DFT results

compound; space group; system; functional; remark; result; measured
Ba₄Sr₂Lu₃Bi₃O₁₈; Cm; -; r2SCAN; -; net moment 0.0 μB/atom; -
rocksaline MgMoN₂; -; (10-10) face; r2SCAN; -; ionization energy 3.4 eV; -
CuPt-ordered Ga₀.₅Al₀.₅As; R3m; -; Boltzmann equation in the hybrid HSE06; -; "share of the lattice thermal conductivity that is tunnelling between modes in HSE06 at 300 K 0.17 %; ratio of the best direction's lattice thermal conductivity to the worst's at 300 K by the Boltzmann equation in HSE06 1.18; lattice thermal conductivity in its worst direction at 300 K by the Boltzmann equation in HSE06 39.36 W/(m K); mean width of the phonons, as a share of their frequency, in HSE06 at 300 K 0.3 %; mean lattice thermal conductivity at 300 K by the Boltzmann equation in HSE06 44.16 W/(m K)"; Ga0.5Al0.5As (alloy, F-43m): thermal conductivity = 11 W/(m K) (alloy)
CrVO4-type FeVO₄; -; double counting: following, bands: pbesol, kelvin: 600, wavelength: 633; PBEsol+DMFT at 600 K with no U on the anions, paramagnetic, at long wavelengths; -; long-wave refractive index by DMFT 2.281; -
SrMg₂(AsO₄)₂; R-3; -; r2SCAN; -; volume 12 Å³/atom; -
DyAl2Ge2; P-3m1; interstitial O; r2SCAN; 4f moments left out; "binding energy of one added O atom 3.37 eV; volume that one added O atom takes up 12.4 Å³; change of the cell's net moment with one O atom added 0.00 μB"; -
In₃WO₇; Cmcm; -; HSE06; the magnetic order is undecided; "largest atomic moment 0.25 μB; magnetisation 0.00 T; lead of parallel spins over the best other order -11 meV per magnetic atom"; -
GaAl2N3; Cm; -; HSE06; -; "lattice thermal conductivity along a at 300 K by the Boltzmann equation in HSE06 110.42 W/(m K); lattice thermal conductivity along b at 300 K by the Boltzmann equation in HSE06 155.17 W/(m K); lattice thermal conductivity along c at 300 K by the Boltzmann equation in HSE06 116.36 W/(m K); free path beyond which half of the heat is carried at 300 K by the Boltzmann equation in HSE06 619.2 nm; mean lattice thermal conductivity with one isotope of each element at 300 K by the Boltzmann equation in HSE06 134.71 W/(m K); share of the heat-carrying phonons' scattering that is by four-phonon collisions at 300 K by the Boltzmann equation in HSE06 1.9 %"; -
CuNpS2; P21/c; -; r2SCAN with independent particles and HSE06's gap; -; "spread of the onset of absorption between polarisations 0.28 eV; electronic permittivity by independent particles 9.39; limiting solar efficiency of a film 30 nm thick 14.2 %; absorption coefficient at 589 nm 20.38 per μm"; -
MgTeO4; P21/c; -; r2SCAN; -; "density 5.36 g/cm³; energy above competing phases -53 meV/atom; cohesive energy 4.33 eV/atom"; -
NaBa₃RuO₆; R-3c; -; r2SCAN; -; "density 5.95 g/cm³; energy above competing phases -75 meV/atom; cohesive energy 5.13 eV/atom"; -
Pt4SeS3; I-42m; -; r2SCAN, of the electrons alone, at long wavelengths; -; "birefringence 0.811; refractive index 3.641"; -